Simulation summary

Within revPBE, the (001) surface plane of Ge1 Si1 Ti1 (space group C2/c, no. 15) (10.8 Å slab) is found to have an E_vac − E_F of 3.6 eV.
Within rev-vdW-DF2, an ultrathin sheet of Ge1 S1 Se1 Sn1 (space group Pmc2₁, no. 26) (2 ML) (remark: doubtful) is found to have a CBM depth below vacuum of 4.2 eV.